{"formula": "(111) face of silicon with F at a coverage of 7.8 nm⁻² substituting for H in an original termination of one H per outermost atom", "case": "recoil ejection of SiF from the surface, 1.15 nm² cell, 0 K, initial velocity along the outward normal given to the whole SiF unit, which is anchored by 3 Si-Si bonds and whose Si sits 1.61 Å below the top atom", "xc": "r2SCAN meta-GGA", "remark": "Bader's method divides the host's own bonds unreliably", "q_Bader of the kicked Si (before the kick) [e]": 0.78, "pre-recoil average Bader net charge of the silicon atoms bonded to it [e]": 0.06}